Computed values

formula; space group; system; functional; remark; result
Ti3V3C5N; P4/mmm; neutral C vacancy (site 1 of 3), 48-atom cell; HSE06; -; largest spin moment on one atom 1.211 μB
Na2AuSn3 intermetallic; P63/mmc, no. 194; indium-for-sodium substitution (InNa) (6-fold site), 1 in 8; LDA; doubtful: it includes the strain energy of another functional's geometry; substitution energy 0.94 eV
Fe2Al3 intermetallic; I4/mmm, no. 139; neutral iron-site vacancy (VFe), 25-atom cell; r2SCAN; -; "mean outward shift of the defect site's first shell of neighbours -0.068 Å; largest shift of a host atom 0.141 Å"
Cu3AgCd2I8 (copper silver cadmium iodide); C2, no. 5; -; GFN1-xTB (tight binding); -; theoretical band gap 2.58 eV